At the HSE06 level, a neutral O vacancy in Sc4CNO2 (space group I4/mmm, no. 139) (40-atom cell, from the pure elements) (remark: doubtful: it includes the strain energy of another functional's geometry) shows a formation energy of 6.65 eV.

According to HSE06, a neutral Pb vacancy (site 2 of 4) in ordered PbS0.75Se0.25 (space group Cmmm, no. 65) (32-atom cell, from the pure elements) (remark: doubtful: it includes the strain energy of another functional's geometry) has a formation energy of 2.87 eV.

According to r2SCAN, a neutral Nb vacancy in lithium barium niobium oxide Li3BaNb4O12 (space group Im-3, no. 204) (40-atom cell, from the pure elements) has a formation energy of 12.79 eV.

According to r2SCAN, neutral antisite W on the As sublattice (next to 1 Mo and 3 W) in tantalum tungsten molybdenum arsenide TaW2MoAs6 (space group Cm, no. 8) (30-atom cell, from the pure elements) has a formation energy of 3.18 eV.

According to HSE06, a neutral Pd vacancy (next to 8 Pd and 4 Sc) in intermetallic LaScPd6 (space group P4/mmm, no. 123) (32-atom cell, from the pure elements) (remark: doubtful: it includes the strain energy of another functional's geometry) has a formation energy of 2.07 eV.

According to PBEsol, neutral antisite Sc on the Hf sublattice in scandium hafnium boride ScHf2B6 (space group P-31m, no. 162) (27-atom cell, from the pure elements) has a formation energy of 0.74 eV.

At the HSE06 level, neutral antisite Pt on the Au sublattice in intermetallic Pt5Au4 (space group I4/mmm, no. 139) (27-atom cell, Pt-rich) (remark: doubtful: it includes the strain energy of another functional's geometry) shows a formation energy of 0.23 eV.

At the vdW-DF-cx level, a neutral As vacancy in Sr2In2Bi2As (space group C2/m) (28-atom cell, from the pure elements) (remark: doubtful: it includes the strain energy of another functional's geometry) shows a formation energy of 1.65 eV.

At the r2SCAN level, a neutral native Ta interstitial in sodium tantalum nitride NaTaN2 (space group I-42d, no. 122) (32-atom cell, from the pure elements) shows a formation energy of 4.13 eV.

According to SevenNet-l3i5 (machine-learned potential), a neutral Ca vacancy in calcium palladium gold silicide Ca2Pd3AuSi4 (space group P-4m2, no. 115) (40-atom cell, from the pure elements) has a formation energy of 2.98 eV.

At the r²SCAN+rVV10 level, a neutral Se vacancy (site 3 of 4) in titanium molybdenum selenide TiMo3Se8 (space group Pmm2, no. 25) (48-atom cell, from the pure elements) shows a formation energy of 3.26 eV.

According to PBEsol, a neutral native Ga interstitial in Ga4NP2As (space group P3m1, no. 156) (32-atom cell, from the pure elements) (remark: doubtful: a reported test of magnetic order or of stability may not show what is said of it) has a formation energy of 0.88 eV.

At the PET-OMAD-S (machine-learned potential) level, a neutral Hf vacancy (next to 3 Ge and 10 Hf) in hafnium germanide Hf3Ge (space group P1, no. 1) (32-atom cell, Hf-rich) shows a formation energy of 2.61 eV.

According to revTPSS, a neutral Rh vacancy (site 1 of 3) in barium rhodium germanide Ba2Rh5Ge4 (space group Fmmm, no. 69) (33-atom cell, from the pure elements) (remark: doubtful: it includes the strain energy of another functional's geometry) has a formation energy of 1.80 eV.

According to r2SCAN, neutral antisite Al on the Mo sublattice (next to 12 Al) in intermetallic Mo2RuAl5 (space group P4/mmm, no. 123) (32-atom cell, from the pure elements) has a formation energy of 1.05 eV.

At the PBEsol level, a neutral Li vacancy (site 3 of 6) in lithium manganese copper oxide Li14MnCuO9 (space group P3, no. 143) (25-atom cell, from the pure elements) (remark: doubtful: a reported test of magnetic order or of stability may not show what is said of it) shows a formation energy of 1.54 eV.